With HSE06 hybrid DFT, we obtain for the point defect v_{Li}^{0} (next to 3 Li and 3 N) in trigonal Li6NCl3 [P-3m1, #164] (40-atom cell) a computed widest gap near the Fermi level of 2.802 eV, a computed gap between filled and empty levels of 0.000 eV, a net spin moment of the cell of 1 μB and a largest spin moment on one atom of 0.355 μB.
With HSE06 hybrid DFT, we obtain for orthorhombic Sn4Cu4Pd3Ni5 [Pmmm, #47] a volume of 14 Å³ per atom.
Calculations on the rhombohedral Ti3N(10-10) surface [R-3c, #167] (4.4 Å film) with DFT-LDA (remark: doubtful: it includes the strain energy of another functional's geometry) yield a surface energy of 2.7 J/m².
With EV93, we obtain for the tetragonal RuZr5(1 1 0) surface [P4/mmm, #123] (9.2 Å film) a work function of 3.4 eV.
Calculations on the point defect v_{Cu}^{0} in orthorhombic CuCaO2 [Cmcm, #63] (32-atom cell) with DFT (PBEsol) yield a density of states within about 0.4 eV of the Fermi level of 0.142 states/eV per atom.
Calculations on the (0 1 0) facet of scotlandite (PbSO3) (5.3 Å film) with DFT (PBEsol) yield a surface energy of 0.3 J/m².
With MGGAC, we obtain for the (110) surface of K2IrCl2Br4 [C2/m] (11.5 Å film) an electron affinity of 6.3 eV.
With r²SCAN+rVV10, we obtain for the point defect v_{Nb}^{0} in InNb2C MAX phase (32-atom cell, from the pure elements) (remark: doubtful: it includes the strain energy of another functional's geometry) a formation energy of 3.1 eV.